Simulation summary

Re in P63/mmc, free-standing 0.45 nm diameter [2-1-10] nanowire, 3 atoms per repeat by r2SCAN (remark: magnetic here, unlike the bulk, perhaps spuriously) => average bond length change upon relaxation from the ideal cut -6.5 %, maximum internuclear distance across the wire 2.4 angstrom
orthorhombic TiSi in Pnma, freestanding [001]-oriented nanowire, 0.48 nm in diameter,, 6 atoms per repeat, as Ti3Si3 by r2SCAN (remark: partly reconstructed from the ideal cut; magnetic here, unlike the bulk, perhaps spuriously) => average bond length change upon relaxation from the ideal cut -0.6 %
cubic Mo3Si in Pm-3n, freestanding [111]-oriented nanowire, 0.59 nm in diameter,, 16 atoms per repeat, as Mo12Si4 by r2SCAN (remark: magnetic here, unlike the bulk, perhaps spuriously) => average bond length change upon relaxation from the ideal cut -4.5 %, maximum internuclear distance across the wire 4.9 angstrom
ScAl in Pm-3m, free-standing 1 nm diameter [111] nanowire, 24 atoms per repeat, as Al12Sc12 by r2SCAN (remark: partly reconstructed from the ideal cut; magnetic here, unlike the bulk, perhaps spuriously) => average bond length change upon relaxation from the ideal cut 0.7 %, maximum internuclear distance across the wire 8.7 angstrom